{"compound": "SiN2", "space_group": "Pa-3", "system": "Se substituting for N, 1 in 16", "method": "mBJ", "total spin moment per cell [μ_B]": 1, "largest local spin magnetic moment μ_spin [μ_B]": 0.352}
{"compound": "K3Ta2NbO9", "space_group": "Cmmm", "system": "neutral F interstitial, 30-atom cell", "method": "vdW-DF-cx", "total spin moment per cell [μ_B]": 1, "largest local spin magnetic moment μ_spin [μ_B]": 0.558}
{"compound": "LaYTa2O8", "space_group": "C2", "system": "Zr substituting for Ta (site 1 of 2), 1 in 4", "method": "r²SCAN", "total spin moment per cell [μ_B]": 1, "largest local spin magnetic moment μ_spin [μ_B]": 0.200}
{"compound": "B20 RuGe", "system": "tin-on-ruthenium substitution, 1 in 16", "method": "r²SCAN", "remark": "doubtful", "total spin moment per cell [μ_B]": 2, "largest local spin magnetic moment μ_spin [μ_B]": 0.343}
{"compound": "rocksalt MgSe", "system": "tin-on-selenium substitution, 1 in 27", "method": "AM05", "total spin moment per cell [μ_B]": 1.999, "largest local spin magnetic moment μ_spin [μ_B]": 0.765}
{"compound": "stishovite (SiO2)", "space_group": "P42/mnm, No. 136", "system": "sodium-on-silicon substitution, 12.5% Na", "method": "GGA-PBEsol", "remark": "doubtful: the moment doesn't fit the electron count, so bands are partly filled on this k-mesh", "total spin moment per cell [μ_B]": 0.780, "largest local spin magnetic moment μ_spin [μ_B]": 0.380}
{"compound": "monoclinic SrCuNiF6", "space_group": "C2, No. 5", "system": "neutral copper self-interstitial, 27-atom cell", "method": "TASK", "total spin moment per cell [μ_B]": 8, "largest local spin magnetic moment μ_spin [μ_B]": 1.785}
{"compound": "hexagonal BaTiO3", "system": "ruthenium-on-titanium substitution (site 1 of 2), 1 in 6", "method": "GGA-PBEsol", "total spin moment per cell [μ_B]": 2.001, "largest local spin magnetic moment μ_spin [μ_B]": 1.324}
{"compound": "trigonal ordered Hf0.6Zr0.4S1.8Se0.2", "space_group": "P3m1, No. 156", "system": "neutral sulfur monovacancy (site 5 of 9), 45-atom cell", "method": "rVV10", "remark": "doubtful: the moment doesn't fit the electron count, so bands are partly filled on this k-mesh", "total spin moment per cell [μ_B]": 1.56, "largest local spin magnetic moment μ_spin [μ_B]": 0.239}
{"compound": "trigonal Ga2Al4AsSb5", "space_group": "P3m1, No. 156", "system": "lead-on-aluminum substitution (site 2 of 4), 1 in 16", "method": "DSH", "remark": "doubtful", "total spin moment per cell [μ_B]": 0.000, "largest local spin magnetic moment μ_spin [μ_B]": 0.000}
{"compound": "PbI2", "system": "silver-on-lead substitution in a sheet, 1 in 12", "method": "GGA-PBEsol", "total spin moment per cell [μ_B]": 1, "largest local spin magnetic moment μ_spin [μ_B]": 0.193}
{"compound": "Li2HfCl6", "system": "selenium-on-chlorine substitution in a sheet, 1 in 24", "method": "GGA-PBEsol", "total spin moment per cell [μ_B]": 1, "largest local spin magnetic moment μ_spin [μ_B]": 0.575}
{"compound": "cubic CaMnF6", "space_group": "Fm-3m, No. 225", "system": "antimony-on-calcium substitution, 1 in 4", "method": "r²SCAN", "total spin moment per cell [μ_B]": 15, "largest local spin magnetic moment μ_spin [μ_B]": 3.713}
{"compound": "In7PAs4Sb2", "space_group": "R3m", "system": "neutral In vacancy (site 7 of 7), 42-atom cell", "method": "BEEF-vdW", "remark": "doubtful: the moment doesn't fit the electron count, so bands are partly filled on this k-mesh", "total spin moment per cell [μ_B]": 1.567, "largest local spin magnetic moment μ_spin [μ_B]": 0.305}
{"compound": "rhombohedral TiCoPtAl", "space_group": "R3m, No. 160", "system": "neutral platinum on the cobalt site, 32-atom cell", "method": "r2SCAN-L", "remark": "doubtful: the moment doesn't fit the electron count, so bands are partly filled on this k-mesh", "total spin moment per cell [μ_B]": 0.701, "largest local spin magnetic moment μ_spin [μ_B]": 1.469}
{"compound": "Ta2SnO6", "space_group": "C2/c", "system": "Cr substituting for Ta, 1 in 8", "method": "PBEsol+U", "total spin moment per cell [μ_B]": 1.015, "largest local spin magnetic moment μ_spin [μ_B]": 2.014}
{"compound": "tetragonal Lu2Si2O7", "space_group": "P41212, No. 92", "system": "neutral silicon monovacancy, 44-atom cell", "method": "MS1", "remark": "doubtful: the cell isn't fully relaxed", "total spin moment per cell [μ_B]": 1.998, "largest local spin magnetic moment μ_spin [μ_B]": 0.683}
{"compound": "Mg3V2O8", "space_group": "R-3m", "system": "Sn substituting for V, 1 in 4", "method": "TASK", "total spin moment per cell [μ_B]": 1, "largest local spin magnetic moment μ_spin [μ_B]": 0.275}
{"compound": "WO3", "space_group": "P-421m", "system": "Ge substituting for W, 1 in 8", "method": "r2SCAN+rVV10", "total spin moment per cell [μ_B]": 1.999, "largest local spin magnetic moment μ_spin [μ_B]": 0.824}
{"compound": "ScGa2AlN4", "space_group": "Pm", "system": "Pb substituting for Sc, 1 in 4", "method": "DFT-LDA", "total spin moment per cell [μ_B]": 0.926, "largest local spin magnetic moment μ_spin [μ_B]": 0.122}
{"compound": "chalcopyrite AgAlS2", "system": "titanium-on-aluminum substitution, 1 in 8", "method": "PBEsol+SOC", "total spin moment per cell [μ_B]": 0.999, "largest local spin magnetic moment μ_spin [μ_B]": 0.803, "max. abs. orbital moment on a single atom [μ_B]": 0.031}
{"compound": "tetragonal MgSO4", "space_group": "I-4, No. 82", "system": "vanadium-on-sulfur substitution, 1 in 4", "method": "r²SCAN", "total spin moment per cell [μ_B]": 1, "largest local spin magnetic moment μ_spin [μ_B]": 0.235}
{"compound": "tetragonal Y2CoAl", "space_group": "P4/mmm, No. 123", "system": "zinc-on-aluminum substitution, 1 in 8", "method": "HSE", "remark": "doubtful", "total spin moment per cell [μ_B]": 7.045}
{"compound": "Al7P3As4", "space_group": "R3m", "system": "neutral P vacancy (site 1 of 3), 56-atom cell", "method": "DFT-LDA", "remark": "doubtful: the moment doesn't fit the electron count, so bands are partly filled on this k-mesh", "total spin moment per cell [μ_B]": 0.556, "largest local spin magnetic moment μ_spin [μ_B]": 0.121}
{"compound": "monoclinic P2S5", "space_group": "C2/c, No. 15", "system": "chlorine-on-sulfur substitution (site 2 of 3), 1 in 40", "method": "rVV10", "total spin moment per cell [μ_B]": 1, "largest local spin magnetic moment μ_spin [μ_B]": 0.146}
{"compound": "orthorhombic Ta2O5", "space_group": "Pmmn, No. 59", "system": "platinum-on-tantalum substitution, 25% Pt", "method": "GGA-PBEsol", "remark": "doubtful", "total spin moment per cell [μ_B]": 0.265, "largest local spin magnetic moment μ_spin [μ_B]": 0.129}
{"compound": "tetragonal ordered BaZr0.5Ti0.5N2", "space_group": "P4mm, No. 99", "system": "oxygen-on-nitrogen substitution (next to 1 Zr), 1 in 16", "method": "GGA-PBEsol", "remark": "doubtful", "total spin moment per cell [μ_B]": 0.423, "largest local spin magnetic moment μ_spin [μ_B]": 0.057}
{"compound": "triclinic ordered Ga0.625Al0.375P0.625As0.375", "space_group": "P1, No. 1", "system": "neutral gallium monovacancy (site 3 of 5), 32-atom cell", "method": "MS-PBEl", "remark": "doubtful: the moment doesn't fit the electron count, so bands are partly filled on this k-mesh", "total spin moment per cell [μ_B]": 0.776, "largest local spin magnetic moment μ_spin [μ_B]": 0.112}
{"compound": "wolframite-type NiMoO4", "space_group": "P2/c", "system": "Si substituting for O (next to 2 Mo and 1 Ni), 1 in 32", "method": "GGA-PBEsol", "remark": "not the ground state", "total spin moment per cell [μ_B]": 10, "largest local spin magnetic moment μ_spin [μ_B]": 1.364}
{"compound": "CsZn2BO3Cl2", "space_group": "R32", "system": "neutral B interstitial, 36-atom cell", "method": "GGA-PBEsol", "total spin moment per cell [μ_B]": 1, "largest local spin magnetic moment μ_spin [μ_B]": 0.103}
{"compound": "monoclinic ordered CdSnAs1.5Sb0.5", "space_group": "C2, No. 5", "system": "neutral tin on the antimony site, 32-atom cell", "method": "SCAN", "remark": "doubtful", "total spin moment per cell [μ_B]": 0.093, "largest local spin magnetic moment μ_spin [μ_B]": 0.025}
{"compound": "cubic SrTiO3", "system": "cerium-on-strontium substitution, 12.5% Ce", "method": "PBEsol+SOC", "remark": "doubtful: the moment doesn't fit the electron count, so bands are partly filled on this k-mesh", "total spin moment per cell [μ_B]": 0.738, "largest local spin magnetic moment μ_spin [μ_B]": 0.797, "max. abs. orbital moment on a single atom [μ_B]": 0.574}